Crystal; Space group; System; Theory; Remark; Result
Lu-doped wurtzite Ga0.75Sc0.25N with Lu on 4.17% of cation sites; -; stress-free, one quasi-random Ga34Sc12Lu2N48 cell, single domain; HSE; the same calculation in r2SCAN+rVV10 missed its lab check; "d33 10.0 pm/V; d31 -3.9 pm/V; d15 -3.1 pm/V; effective d33,f of a film clamped by its substrate, along c 6.32 pm/V"
substitutional nitrogen impurity (N_O) in an amorphous oxide of In and Zn in the atomic ratio 1:5; -; at an O site originally bonded to Zn at 2.00 Å, Zn at 2.11 Å, In at 2.15 Å, In at 2.21 Å, Fermi level at the conduction band minimum, against ½N2 and ½O2; HSE; "a learned potential made the glass; not checked against measurements, and a related check on crystals missed; one site in one model"; "formation energy at charge +1 4.98 eV; formation energy at charge -1 4.23 eV"
amorphous In-Ga-Zn oxide (In:Ga:Zn = 1:1:2); -; "In atom (with a share of the trapped electrons; neighbours O at 2.17, 2.19, 2.23 and 2.28 Å; nearest metal Zn at 2.66 Å; 1.89 Å from the defect) at an O vacancy (charge 0; the missing O was bonded to 1 In, 1 Ga and 2 Zn; nearest metals Zn at 1.6 Å, In at 1.9 Å, Zn at 2.3 Å, Ga at 2.5 Å and Zn at 3.2 Å)"; r²SCAN; "a learned potential made the glass; it may ionize in a larger cell; includes a lasting rearrangement of the glass"; number of s electrons gained within the atom's sphere on introducing the defect 0.16
amorphous Si3N4 film surface with NH2 and NH site densities of 4.3 and 4.3 nm⁻², respectively; -; reaction N-H* + SiMe2(NMe2)2 → N-SiMe2(NMe2)* + HNMe2 (SiMe2(NMe2)2 = bis(dimethylamino)dimethylsilane), 1.16 nm² cell; r2SCAN+rVV10; "one patch of a glass that a learned potential made; the slab has a lower form"; "dTS(H–N) of the bond formed in the reaction 1.07 Å; dTS(Si–N) of the bond formed in the reaction 2.45 Å; N–H separation at the saddle point for the bond that breaks 1.69 Å; Si–N separation at the saddle point for the bond that breaks 1.91 Å; lower limit on the imaginary-mode wavenumber at the TS 146 1/cm; ΔE_ZPE of the transition state with respect to the isolated reactants 0.07 eV"
beta-Ga2O3; C2/m; chlorine substituting for oxygen (Cl_O), threefold (two octahedral Ga neighbors) O site, charge +1, no free-carrier scattering, 1e20 defects/cm³, averaged over directions; HSE06 (partly with r2SCAN force constants) + T-matrix and Boltzmann transport; "the same calculation in r2SCAN missed its lab check on dopants that give free carriers; the defect's scattering is probably a little low"; "lattice contribution to thermal conductivity at 300 K including boundary scattering with Lb = 20 nm 5.13 W m-1 K-1; lattice contribution to thermal conductivity at 300 K including boundary scattering with Lb = 100 nm 8.07 W m-1 K-1; lattice contribution to thermal conductivity at 300 K including boundary scattering with Lb = 1000 nm 12.1 W m-1 K-1"
diamond cubic Si; -; oxygen at an interstitial site paired with substitutional gold (O_i–Au_Si), charge -1, Cs symmetry, local vibrational mode: the 2nd highest of 2, mostly of atoms other than the defect's O; PBEsol at r2SCAN's lattice; -; harmonic vibrational frequency (64-site supercell, single k-point) 580 1/cm
amorphous Si2N2O (1.7 NH2/nm², 3.4 OH/nm², 3.4 NH/nm²); -; reaction NH2* + aniline → NHPh* + NH3, 1.18 nm² cell; optB88-vdW//r2SCAN+rVV10; "not checked against measurements; its edge-sharing tetrahedra may be unusually reactive; one patch of a glass that a learned potential made; the slab has a lower form"; "reaction energy with the products still adsorbed, referenced to the separated reactants -0.72 eV; overall reaction energy, separated reactants to separated products -0.29 eV; energy of desorption of the volatile product 0.43 eV"
parallel bilayer of BN with its upper layer shifted 1/6 of the cell's long diagonal from Ab Ab stacking; -; at +1% biaxial strain, sites lettered from the bottom, anions in capitals, Ab Bc is at 1/3; r2SCAN+rVV10; not checked against measurements; "energy relative to Ab Bc stacking 16.15 meV per unit cell; van der Waals gap (distance between facing atomic planes) 3.444 Å; potential step (top vacuum minus bottom vacuum) 28.5 mV"
hydroxylated (-111) surface of monoclinic ZrO2, with 4.5 bridging OH groups per nm²; -; "reaction Ru(tmm)(CO)3 → Ru(tmm)(CO)2* + CO (Ru(tmm)(CO)3 = tricarbonyl(trimethylenemethane)ruthenium) at a full inhibitor layer of butanethiol (bound by BuSH + OH* → C4H9S* + H2O; 3.0 per nm²), less one molecule per cell,, 1.33 nm² cell, gas at 10 Pa"; transition-state theory on r2SCAN+rVV10; "not checked against measurements; from a constrained structure, not a true saddle; the constraint may raise the top; with estimated vibrations"; "log₁₀ of the Arrhenius prefactor for the surface reaction starting from the adsorbed state, in s⁻¹, at 250 °C 13.4; common logarithm of the forward reaction rate coefficient (per second, from the adsorbed state) at 250 °C -5.4"
the reaction CCHCHC(O)CHC* → CCHC(O)CHCC* + H* on Mo(110); -; -; rev-vdW-DF2; this method missed its lab check; Ea from the adsorbed reactant 0.86 eV
[VO2(C2H4NO2)(OH)]- (solvent: water); -; "trigonal bipyramidal, singlet, ligand bound by 1 amine N and 1 carboxyl O; ligand, in any protonation state: glycinate"; ωB97M-V/SMD//B3LYP-D4 with 12 explicit outer waters; -; intrinsic atomic orbital charge summed over the explicit outer waters -0.36 e
elementary step CH2CCH* + * → CHCCH* + H* on TaSi2(10-12) with Si termination; -; -; rev-vdW-DF2; -; "carbon-hydrogen distance in the activated complex (bond being broken) 1.72 Å; magnitude of the TS imaginary frequency with the slab atoms held fixed 982 1/cm; q_Bader(ads) at the TS -2.27 e; E_ZPE(TS) − E_ZPE(IS) -0.16 eV"